First-principles data

hafnium zirconium ruthenium nitride (Hf₃Zr₂RuN₆) (P3m1, no. 156) | GGA-PBEsol (remark: without LO-TO splitting) | ω_max(Γ): 649 1/cm